First-principles data

| formula | case | method | remark | result |
|---|---|---|---|---|
| cubic BN (F-43m) with a 6.25% Se fraction on the N sublattice (5.3×10²¹ cm⁻³) | periodic array of neutral dopants, at the undoped r2SCAN lattice, no spin-orbit coupling | LAK on r2SCAN geometries | not checked against measurements | height of the Fermi level above the conduction band bottom in the undoped crystal with the same free-electron density and a uniform neutralising background 1.112 eV |
| elementary step SiH2Cl2* → SiH2Cl* + Cl* on RuSi(110) (CsCl structure, Ru/Si termination) precovered with 7.2 Cl nm⁻² | 0.97 nm² cell | optB88-vdW//rev-vdW-DF2 | the same calculation in rev-vdW-DF2 missed its lab check on clean surfaces' barriers; the saddle has no imaginary mode on a rigid slab; the surface itself rearranges; the layer rearranges into a higher form than its reference, and a lower one may exist; the saddle is mainly another motion than the bond's breaking | reverse reaction barrier with respect to separately adsorbed products 0.66 eV; transition-state energy relative to the gas-phase reactant 0.21 eV; transition-state energy relative to that on the clean surface, both referenced to the gas phase 0.84 eV |
| H3PO4-assisted hydrolysis of the Si-O bond of Si(CF3)(OH)2-OSiH3 in water (cluster model of a low-k film or silane monolayer) | 3 further explicit waters, etchant at 1 mol/L, associative path | r2SCAN-D4/SMD//B3LYP-D4 | this method missed its lab check | Δ‡G at 25 °C (greatest increase from the reactants or any preceding local minimum) 44.6 kJ mol⁻¹; log₁₀(k_TST/s⁻¹) per bond (25 °C, [etchant] = 1 M) 5.0 |
| hydroxylated m-ZrO2(-111) at a bridging OH coverage of 4.5 nm⁻² | surface Zr atom (bonded to 6 O, and to I of the adsorbate; 1.5 Å below the adsorbate-free surface's top heavy atom) beside intact adsorbed SiH2I2, coverage 0.75 per nm² | HSE06 ΔSCF on r2SCAN+rVV10 geometries | its lab check passed, but had no case like this; at best metastable, as a reacted form is lower; a bond of the surface opens; less sure for a transition metal in a compound | Zr 3d5/2 core-level shift with respect to the substrate line 0.06 eV |
| bare Ir(111) | ordered monolayer of the carboxylic acid C13H10O2 (R-COOH → RCOO* + ½ H2, R = biphenyl-4-yl), 5.24 molecules per nm², 2 per cell | rev-vdW-DF2 | not checked against measurements | work function of the bare surface 5.79 eV |
| isolated slab with 6 metal-atom layers built from bulk ferroelectric Pca21 Hf0.5Zr0.5O2 in the (010) orientation | polar axis c, Hf and Zr in alternate planes, at +1.5% biaxial strain, bare | r2SCAN+rVV10 | not checked against measurements; it may have no barrier to the lower form; only metastable | E_rel with respect to the lowest minimum located for this film 46 meV per cation |
| gas-phase dissociative electron attachment e⁻ + Zr(OMe)4(PH3) → Zr(OMe)3(PH3)⁻ (as loosely held pieces) + OCH3 | - | ωB97M-V//ωB97X-D3(BJ) | not checked against measurements | thermochemical reaction threshold ΔE(0 K) 4.48 eV |
| Mg/Ta co-doped orthorhombic Pbcn HfO2 with 3.12% Mg and 6.25% Ta on the cation sites | stress-free, one quasi-random Hf29Ta2MgO64 cell | HSE06 on r2SCAN+rVV10 geometries | not checked against measurements | calculated band gap Eg (counting any defect levels) 5.81 eV |